Relaxed structures from a DFT study of Bi on As's site at the Ga core of the 30° Shockley partial in GaAs (F-43m)

They can include metastable forms and reference structures, such as a clean host or a free molecule. Learned potentials proposed many of the starting structures, and made any amorphous part.

The defect in the dipole's cell (As287BiGa288, charge +2), relaxed in r2SCAN:
576
Lattice="21.4436 -19.6645 0.9696 20.3312 19.6645 -0.8532 0 0 16.0337" pbc="T T T"
As 12.492 9.397 -0.352
Ga 28.719 10.23 -0.282
As 17.195 6.132 -0.178
Ga 26.446 6.954 -0.18
As 19.485 9.399 -0.164
As 26.421 9.4 -0.199
Ga 14.826 10.207 -0.237
Ga 21.799 10.213 -0.154
As 14.849 12.671 -0.222
Ga 24.11 13.484 -0.151
As 21.909 2.856 -0.054
Ga 17.261 3.682 -0.108
Ga 24.207 3.679 -0.068
As 24.147 6.129 -0.136
Ga 19.512 6.946 -0.142
As 21.8 12.668 -0.128
Ga 17.179 13.488 -0.145
As 17.241 15.949 -0.071
As 24.133 15.937 -0.083
Ga 19.575 16.786 -0.038
As 12.971 -0.454 0.148
As 19.729 -0.411 0.077
Ga 15.217 0.416 0.063
Ga 22.029 0.405 0.064
As 17.563 -3.678 0.218
Ga 19.867 -2.861 0.188
Ga 12.987 -2.912 0.291
Ga 26.846 -2.872 0.273
As 29.266 -6.977 0.419
As 31.601 -3.677 0.437
Ga 10.727 -6.296 0.471
Ga 31.588 -6.146 0.514
As 10.756 -3.89 0.477
As 8.39 -7.002 0.596
Ga 6.096 -2.896 0.717
Ga 33.973 -2.986 0.792
As 6.137 -0.424 0.853
Ga 3.9 0.447 0.953
As 41.2 -0.413 1.075
Bi 33.977 -0.324 1.078
Ga 38.911 0.433 1.135
As 4.22 2.887 1.197
Ga 6.583 3.685 1.266
As 6.635 6.14 1.372
Ga 34.489 3.764 1.509
As 34.529 6.204 1.533
Ga 8.981 6.918 1.565
Ga 11.325 10.232 1.629
As 11.428 2.808 1.687
As 32.163 3.07 1.736
As 13.689 6.127 1.728
Ga 29.889 7.033 1.706
As 29.885 9.463 1.708
As 9.579 -0.617 1.765
Ga 13.744 3.672 1.805
As 27.613 6.152 1.817
Ga 16.017 6.942 1.809
As 16 9.398 1.781
As 22.957 9.396 1.848
Ga 18.322 10.214 1.836
Ga 25.264 10.213 1.814
As 25.258 12.661 1.836
As 18.434 2.859 1.922
As 25.371 2.862 1.943
Ga 20.742 3.677 1.939
Ga 27.657 3.701 1.903
As 20.677 6.128 1.872
Ga 22.986 6.945 1.868
As 18.336 12.672 1.861
Ga 20.655 13.492 1.885
Ga 23.023 16.779 1.948
As 20.705 15.948 1.958
As 16.284 -0.411 2.123
As 23.202 -0.419 2.08
As 29.949 -0.421 2.054
Ga 11.765 0.397 2.08
Ga 18.582 0.412 2.084
Ga 25.487 0.411 2.064
As 18.728 -16.77 2.192
Ga 21.048 -15.948 2.164
As 21.109 -13.494 2.247
As 21.04 -3.682 2.203
Ga 16.412 -2.861 2.223
Ga 23.349 -2.87 2.212
Ga 23.43 -12.681 2.261
Ga 16.504 -12.648 2.308
As 16.503 -10.203 2.334
As 23.447 -10.225 2.293
Ga 18.815 -9.393 2.292
Ga 25.772 -9.42 2.341
As 25.758 -6.962 2.32
As 18.788 -6.944 2.278
Ga 21.1 -6.133 2.266
As 14.118 -3.695 2.31
As 28.041 -3.69 2.313
Ga 28.081 -6.151 2.396
Ga 14.157 -6.146 2.354
Ga 9.553 -3.004 2.408
Ga 30.359 -2.841 2.36
As 30.445 -10.271 2.494
Ga 11.873 -9.419 2.471
As 11.861 -6.982 2.498
As 32.788 -6.956 2.55
Ga 31.969 0.774 2.521
Ga 7.23 -6.194 2.615
As 7.247 -3.751 2.667
Ga 7.488 0.415 2.744
Ga 35.135 -6.179 2.753
As 35.186 -3.721 2.814
Ga 37.534 -2.883 2.908
As 2.831 -0.421 2.96
Ga 0.552 0.428 3.008
As 37.767 -0.422 3.118
Ga 35.507 0.446 3.22
As 7.796 2.826 3.26
As 35.629 2.911 3.467
Ga 10.17 3.581 3.614
As 10.163 6.065 3.601
Ga 33.378 7.017 3.559
As 31.042 6.312 3.712
Ga 12.492 6.92 3.707
As 12.494 9.393 3.657
Ga 28.726 10.246 3.731
Ga 31.061 3.91 3.753
As 17.19 6.126 3.832
Ga 26.453 6.965 3.824
As 19.486 9.399 3.845
As 26.427 9.412 3.81
Ga 14.828 10.201 3.776
As 14.853 12.661 3.794
As 14.929 2.855 3.853
As 28.837 2.875 3.886
Ga 17.253 3.673 3.905
Ga 24.211 3.682 3.939
As 24.154 6.133 3.873
Ga 19.509 6.943 3.867
Ga 21.802 10.217 3.855
As 21.811 12.674 3.879
Ga 17.178 13.486 3.867
Ga 24.125 13.494 3.857
As 17.232 15.946 3.94
As 24.175 15.952 3.923
As 21.915 2.859 3.956
Ga 19.563 16.778 3.975
As 19.768 -0.413 4.085
As 26.594 -0.424 4.115
Ga 15.061 0.412 4.096
Ga 22.058 0.41 4.077
Ga 28.86 0.394 4.078
As 22.188 -16.776 4.159
Ga 17.596 -15.926 4.219
Ga 24.518 -15.948 4.177
As 17.579 -3.682 4.226
As 24.524 -3.693 4.239
Ga 19.88 -2.863 4.199
As 12.736 -0.431 4.202
As 17.648 -13.477 4.293
As 24.586 -13.494 4.267
Ga 19.961 -12.665 4.259
Ga 26.918 -12.687 4.335
As 19.968 -10.212 4.293
Ga 22.285 -9.403 4.294
As 22.263 -6.951 4.28
As 15.329 -6.949 4.343
Ga 17.634 -6.131 4.284
Ga 24.581 -6.146 4.308
Ga 12.941 -2.878 4.303
Ga 26.835 -2.871 4.28
As 13.051 -10.218 4.438
As 26.949 -10.225 4.358
Ga 15.353 -9.393 4.351
As 29.294 -6.941 4.421
As 31.653 -3.588 4.42
Ga 29.283 -9.418 4.469
Ga 10.668 -6.127 4.489
Ga 31.622 -6.082 4.51
As 10.636 -3.651 4.501
As 8.379 -6.976 4.609
Ga 6.166 -2.899 4.72
Ga 34.035 -2.848 4.81
As 6.409 -0.436 4.814
Ga 4.083 0.42 4.93
Ga 32.227 0.69 4.969
As 41.17 -0.422 5.102
Ga 38.897 0.427 5.149
As 34.363 -0.415 5.21
As 4.249 2.876 5.196
Ga 6.598 3.677 5.26
As 6.647 6.138 5.368
Ga 34.52 3.809 5.483
As 34.539 6.236 5.543
Ga 8.987 6.923 5.564
Ga 11.327 10.243 5.63
As 11.387 2.785 5.718
As 32.238 3.026 5.683
As 13.678 6.109 5.742
Ga 29.885 7.047 5.734
As 29.884 9.473 5.73
Ga 13.724 3.647 5.823
As 27.612 6.156 5.825
Ga 16.009 6.93 5.82
As 15.998 9.388 5.791
Ga 18.322 10.21 5.845
Ga 25.262 10.209 5.824
As 18.439 2.859 5.929
Ga 20.745 3.678 5.946
Ga 27.659 3.704 5.862
As 20.679 6.128 5.88
Ga 22.987 6.944 5.874
As 22.956 9.395 5.857
As 18.339 12.669 5.869
As 25.253 12.656 5.851
Ga 20.659 13.491 5.891
Ga 23.029 16.786 5.944
As 30.231 -0.347 6.031
As 25.373 2.865 5.953
As 20.711 15.948 5.96
As 16.305 -0.416 6.072
As 23.195 -0.417 6.115
Ga 18.596 0.412 6.06
Ga 25.479 0.414 6.105
As 18.731 -16.776 6.197
Ga 21.046 -15.943 6.173
As 21.042 -3.68 6.219
Ga 16.413 -2.866 6.218
Ga 23.352 -2.868 6.226
As 21.108 -13.489 6.255
Ga 23.429 -12.67 6.27
Ga 16.516 -12.638 6.313
As 16.508 -10.195 6.347
As 23.452 -10.215 6.301
Ga 18.819 -9.388 6.303
Ga 25.779 -9.407 6.35
As 18.79 -6.939 6.293
As 25.774 -6.947 6.325
Ga 14.162 -6.148 6.348
Ga 21.102 -6.131 6.279
As 14.12 -3.7 6.289
As 28.071 -3.664 6.309
Ga 30.389 -2.794 6.339
Ga 11.628 0.386 6.276
Ga 11.874 -9.422 6.441
As 11.863 -6.986 6.438
Ga 28.101 -6.13 6.396
As 30.45 -10.264 6.497
As 32.789 -6.942 6.549
Ga 7.224 -6.206 6.64
Ga 9.521 -3.002 6.626
As 7.223 -3.768 6.715
Ga 35.133 -6.168 6.753
As 35.19 -3.704 6.819
Ga 37.54 -2.883 6.926
As 2.864 -0.412 6.908
Ga 7.351 0.437 6.942
Ga 0.576 0.429 6.978
As 37.757 -0.42 7.148
Ga 35.5 0.47 7.184
As 9.516 -0.611 7.255
As 7.759 2.855 7.287
As 35.633 2.918 7.445
Ga 10.149 3.601 7.635
As 10.155 6.08 7.611
Ga 33.375 7.038 7.56
Ga 31.066 3.8 7.682
As 31.07 6.232 7.701
Ga 12.488 6.926 7.714
As 12.493 9.401 7.661
As 17.196 6.13 7.839
Ga 26.446 6.955 7.832
As 26.421 9.401 7.82
Ga 14.828 10.207 7.78
Ga 28.717 10.235 7.751
As 14.853 12.673 7.795
As 14.949 2.852 7.86
As 28.82 2.904 7.881
Ga 17.26 3.681 7.91
Ga 24.209 3.683 7.945
As 24.147 6.132 7.884
Ga 19.512 6.946 7.874
As 19.486 9.398 7.853
Ga 21.8 10.213 7.863
As 21.802 12.667 7.889
Ga 17.184 13.488 7.874
Ga 24.111 13.484 7.867
As 24.134 15.937 7.934
Ga 29.004 0.463 7.995
As 21.911 2.857 7.967
As 17.247 15.949 7.95
Ga 19.582 16.783 7.983
As 19.729 -0.41 8.103
As 26.719 -0.409 8.095
Ga 15.215 0.415 8.08
Ga 22.029 0.407 8.097
As 22.196 -16.777 8.16
Ga 24.527 -15.95 8.176
Ga 17.612 -15.933 8.223
As 17.564 -3.676 8.236
As 24.548 -3.679 8.246
Ga 19.869 -2.859 8.208
As 12.969 -0.453 8.165
As 17.651 -13.481 8.299
As 24.589 -13.496 8.267
Ga 19.964 -12.665 8.269
Ga 26.924 -12.696 8.337
As 19.975 -10.212 8.301
Ga 22.292 -9.399 8.303
As 22.276 -6.945 8.287
Ga 17.623 -6.127 8.294
Ga 24.596 -6.135 8.314
Ga 12.987 -2.912 8.308
Ga 26.867 -2.863 8.278
As 13.028 -10.188 8.448
As 26.951 -10.231 8.364
Ga 15.343 -9.389 8.359
As 15.314 -6.942 8.354
As 29.291 -6.945 8.427
As 31.635 -3.607 8.419
Ga 29.283 -9.423 8.475
Ga 10.726 -6.295 8.489
Ga 31.62 -6.099 8.519
As 10.755 -3.888 8.495
As 8.389 -6.998 8.622
Ga 6.098 -2.895 8.734
Ga 33.999 -2.896 8.811
As 6.141 -0.423 8.871
Ga 3.906 0.448 8.972
As 34.276 -0.423 9.12
As 41.213 -0.417 9.105
Ga 38.927 0.427 9.155
As 4.223 2.888 9.214
Ga 6.585 3.687 9.283
As 6.637 6.143 9.388
Ga 34.552 3.803 9.475
As 34.537 6.229 9.537
Ga 32.219 0.673 9.596
Ga 8.982 6.921 9.58
Ga 11.326 10.235 9.64
As 11.427 2.809 9.704
As 32.235 3.053 9.7
As 13.689 6.127 9.743
Ga 29.906 7.002 9.725
As 29.892 9.44 9.733
As 9.58 -0.617 9.781
Ga 13.743 3.672 9.821
As 27.617 6.155 9.833
Ga 16.017 6.939 9.825
As 16.002 9.394 9.794
Ga 25.262 10.213 9.831
As 18.432 2.859 9.94
Ga 27.655 3.709 9.881
As 20.675 6.13 9.889
Ga 22.983 6.947 9.884
As 22.955 9.398 9.866
Ga 18.323 10.212 9.853
As 18.338 12.67 9.879
As 25.258 12.662 9.854
Ga 20.658 13.489 9.903
As 25.377 2.862 9.957
Ga 20.74 3.679 9.954
As 20.709 15.945 9.978
Ga 23.026 16.778 9.967
As 16.278 -0.411 10.14
As 23.237 -0.413 10.1
As 30.147 -0.404 10.094
Ga 11.765 0.397 10.097
Ga 18.574 0.413 10.102
Ga 25.538 0.413 10.08
As 18.739 -16.776 10.207
Ga 21.057 -15.945 10.181
As 21.049 -3.677 10.22
Ga 16.41 -2.862 10.241
Ga 23.36 -2.865 10.228
As 21.112 -13.491 10.263
Ga 23.434 -12.676 10.277
Ga 16.519 -12.642 10.317
As 16.508 -10.199 10.348
As 23.454 -10.219 10.309
Ga 18.819 -9.39 10.307
As 25.774 -6.95 10.334
As 18.793 -6.94 10.294
Ga 21.106 -6.129 10.282
As 14.117 -3.696 10.328
As 28.07 -3.673 10.324
Ga 25.78 -9.411 10.356
Ga 14.156 -6.147 10.371
Ga 28.101 -6.141 10.407
Ga 9.553 -3.004 10.426
Ga 30.405 -2.867 10.376
As 30.447 -10.266 10.508
Ga 11.872 -9.42 10.487
As 11.859 -6.983 10.515
As 32.788 -6.949 10.56
Ga 7.228 -6.19 10.637
As 7.247 -3.748 10.686
Ga 35.13 -6.172 10.757
As 35.182 -3.702 10.823
Ga 7.491 0.416 10.761
Ga 37.534 -2.885 10.925
As 2.839 -0.422 10.979
Ga 0.564 0.429 11.027
As 37.719 -0.415 11.126
Ga 35.454 0.485 11.142
As 7.796 2.827 11.276
As 35.624 2.926 11.457
Ga 10.17 3.581 11.63
As 10.163 6.065 11.616
Ga 33.386 7.009 11.57
Ga 31.047 3.789 11.745
As 31.073 6.218 11.717
Ga 12.491 6.919 11.722
As 12.493 9.393 11.67
Ga 28.729 10.24 11.746
As 17.188 6.126 11.849
Ga 26.449 6.964 11.839
As 26.426 9.411 11.825
Ga 14.827 10.198 11.784
As 14.851 12.66 11.795
As 14.927 2.855 11.87
As 28.805 2.896 11.903
Ga 17.252 3.673 11.922
Ga 24.208 3.685 11.949
As 24.151 6.135 11.888
Ga 19.507 6.944 11.885
As 19.485 9.398 11.862
Ga 21.801 10.217 11.873
As 21.811 12.673 11.898
Ga 17.177 13.485 11.88
Ga 24.125 13.494 11.874
As 24.177 15.952 11.942
As 21.914 2.859 11.968
As 17.229 15.947 11.957
Ga 19.562 16.777 11.99
As 19.768 -0.414 12.095
As 26.695 -0.42 12.118
Ga 15.057 0.412 12.113
Ga 22.058 0.41 12.081
Ga 28.968 0.461 12.084
As 22.192 -16.776 12.176
Ga 17.614 -15.932 12.229
Ga 24.521 -15.947 12.194
As 17.579 -3.684 12.241
Ga 19.88 -2.864 12.213
As 12.733 -0.432 12.22
As 17.646 -13.48 12.308
As 24.586 -13.494 12.284
Ga 19.962 -12.665 12.276
As 19.97 -10.212 12.308
Ga 22.288 -9.401 12.309
As 22.27 -6.946 12.295
Ga 17.632 -6.134 12.3
Ga 24.591 -6.141 12.323
As 24.541 -3.683 12.254
Ga 12.94 -2.879 12.32
Ga 26.861 -2.875 12.295
Ga 26.918 -12.689 12.352
As 26.948 -10.227 12.375
Ga 15.351 -9.4 12.366
As 15.327 -6.955 12.359
As 29.29 -6.948 12.44
As 13.046 -10.227 12.452
Ga 29.282 -9.425 12.487
Ga 10.667 -6.13 12.507
Ga 31.622 -6.115 12.536
As 10.635 -3.654 12.518
As 31.643 -3.621 12.452
As 8.38 -6.981 12.625
Ga 6.166 -2.896 12.738
Ga 34.01 -2.893 12.828
As 6.412 -0.434 12.832
Ga 4.087 0.42 12.948
As 34.291 -0.414 13.108
As 41.157 -0.421 13.105
Ga 38.883 0.432 13.156
As 4.248 2.875 13.214
Ga 6.598 3.674 13.277
As 6.645 6.134 13.385
Ga 34.543 3.813 13.504
As 34.534 6.238 13.56
Ga 8.985 6.917 13.581
Ga 11.325 10.229 13.649
As 11.386 2.785 13.735
Ga 29.898 7.011 13.733
As 29.889 9.446 13.731
Ga 32.252 0.656 13.786
As 32.234 3.045 13.751
Ga 13.724 3.648 13.84
As 13.677 6.11 13.758
As 27.61 6.159 13.838
Ga 16.007 6.933 13.836
As 15.995 9.392 13.805
Ga 25.261 10.207 13.84
As 18.438 2.859 13.944
Ga 27.637 3.714 13.907
As 20.678 6.128 13.896
Ga 22.985 6.944 13.891
As 22.955 9.394 13.873
Ga 18.319 10.211 13.861
As 18.336 12.67 13.884
As 25.253 12.655 13.867
Ga 20.657 13.492 13.907
As 25.362 2.861 13.962
Ga 20.745 3.677 13.96
As 20.709 15.949 13.976
Ga 23.028 16.786 13.96
As 16.304 -0.417 14.086
As 23.2 -0.419 14.106
As 30.143 -0.419 14.133
Ga 18.594 0.412 14.071
Ga 25.486 0.41 14.088
As 18.728 -16.774 14.218
Ga 21.048 -15.943 14.189
As 21.043 -3.681 14.232
Ga 16.411 -2.868 14.233
Ga 23.352 -2.87 14.237
As 21.105 -13.49 14.272
Ga 23.426 -12.673 14.286
Ga 16.517 -12.641 14.331
As 23.448 -10.218 14.318
Ga 18.818 -9.39 14.319
As 25.766 -6.955 14.344
As 18.789 -6.941 14.308
Ga 21.102 -6.133 14.293
As 14.119 -3.703 14.305
As 28.057 -3.683 14.338
Ga 11.628 0.386 14.294
As 16.506 -10.198 14.363
Ga 25.774 -9.415 14.367
Ga 14.16 -6.153 14.364
Ga 28.093 -6.151 14.42
Ga 30.393 -2.888 14.404
As 30.446 -10.273 14.516
Ga 11.874 -9.431 14.459
As 11.863 -6.994 14.454
As 32.783 -6.961 14.576
Ga 9.521 -3.002 14.643
Ga 7.223 -6.205 14.654
As 7.223 -3.767 14.731
Ga 35.131 -6.191 14.757
As 35.179 -3.735 14.828
Ga 37.522 -2.892 14.94
As 2.858 -0.411 14.92
Ga 0.567 0.428 14.987
Ga 7.351 0.437 14.961
As 37.739 -0.425 15.142
Ga 35.515 0.528 15.102
As 9.516 -0.611 15.273
As 7.759 2.854 15.305
As 35.635 2.953 15.473
As 10.154 6.078 15.629
Ga 33.37 7.025 15.595
Ga 10.149 3.6 15.652
As 31.057 6.237 15.723
Ga 12.488 6.924 15.733
Ga 31.031 3.809 15.782
As 14.95 2.853 15.877
As 28.789 2.9 15.906
As 26.64 -0.421 16.101
Ga 28.898 0.459 16.068
As 22.191 -16.779 16.177
Ga 24.523 -15.955 16.193
Ga 17.615 -15.913 16.242
As 17.652 -13.468 16.321
As 24.583 -13.502 16.284
Ga 19.965 -12.66 16.288
As 19.973 -10.21 16.318
Ga 22.289 -9.402 16.321
As 22.269 -6.949 16.304
Ga 17.621 -6.129 16.311
Ga 24.587 -6.143 16.333
As 24.532 -3.688 16.262
Ga 26.918 -12.707 16.354
As 26.939 -10.245 16.382
Ga 15.34 -9.393 16.378
As 15.313 -6.946 16.37
As 13.027 -10.197 16.467
Ga 29.27 -9.445 16.495
